Computed values

ScHf7Au8In8 intermetallic (No. 216) was studied in r²SCAN, where its calculated band gap equals 0.00 eV.
the barium selenide Ba19Se21 (No. 2) was studied in r2SCAN+rVV10, where its volume equals 36.1 Å³ per atom.
Hg2Mn3O8 (C2/m) was studied in r2SCAN+U, where its magnetic moment equals 0.00 μB per atom.
Within r²SCAN, ScTc2 intermetallic (No. 227) is found to have an energy above competing phases of 35 meV/atom and a states at Fermi level of 0.92 per eV per atom.
The (11-20) facet of BaSnF6 (barium hexafluorostannate) (No. 148) (against: CdTe) was studied in r2SCAN+rVV10, where its semilocal ionisation energy equals 10.05 eV and its semilocal electron affinity equals 3.98 eV.
Within r²SCAN, Cd2SiO4 (Pnma) is found to have a calculated least direct gap of 2.27 eV and a calculated band gap with spin-orbit coupling of 2.27 eV.
AgGa5Se8 (P1) was studied in r2SCAN+rVV10, where its density equals 5.30 g/cm³, its energy above competing phases equals 11 meV/atom and its cohesive energy equals 3.48 eV/atom.
As measured, Dy2O3 (Ia-3) has a bulk modulus of 150 GPa (293 K). Within LDA, monoclinic dysprosium oxide is found to have a bulk modulus of 171 GPa.
La5Sn3Se (P63/mcm) was studied in r2SCAN+rVV10, where its bulk modulus equals 58 GPa.
Cu2NS4 (No. 10) was studied in r2SCAN+rVV10, where its density equals 3.62 g/cm³, its energy above competing phases equals 65 meV/atom, its cohesive energy equals 3.75 eV/atom and its states at Fermi level equals 0.32 per eV per atom.
Within r2SCAN+U, La2MnO4 (P42/ncm) is found to have a volume of 14.7 Å³ per atom.
Within r²SCAN, Y3IrSn2 intermetallic (No. 62) is found to have a largest atomic moment of 0.03 μB, a magnetisation of 0.02 T and a size of the spin polarisation at Fermi level of 18 %.
A neutral N vacancy in HfTi2N2 (Immm) was studied in r²SCAN, where its change of the net moment by a vacancy equals 0.00 μB.
Ca2Mg2ThGe3O12 (Ibca) was studied in HSE, where its calculated least direct gap equals 4.90 eV.
Within r²SCAN, MgRu2ZnSi2 (P-4m2) is found to have a formation energy of -0.34 eV per atom.
the scandium gallium nitride ScGa4N5 (No. 36) was studied in HSE, where its calculated least direct gap equals 3.69 eV and its calculated band gap with spin-orbit coupling equals 3.67 eV.